Compound, Space group, Theory, Remark, Energy of mixing from Cd3ZnSe4 and Cd3HgSe4 in the Pc structure [meV/atom]
ordered Cd₀.₇₅Zn₀.₁₂₅Hg₀.₁₂₅Se, P1, DFT-HSE06, doubtful: it includes the strain energy of another functional's geometry, -0.275